DFT results

| formula | space group | functional | remark | result |
|---|---|---|---|---|
| FrCsRhF5 | Pmmm | rMS-RPBEl | - | volume per atom 25.0 A^3/atom |
| LuNi₂Si₂ | I4/mmm | HSE06 | - | heat of formation -0.85 eV per atom |
| VPt₂Ag | P4/mmm | r²SCAN | without LO-TO splitting | maximum zone-center phonon frequency (no LO-TO splitting) 293 cm⁻¹ |
| SrLiSb | P-6m2 | r²SCAN | - | lowest zone-center optical phonon frequency (negative if imaginary) 88.66 cm⁻¹ |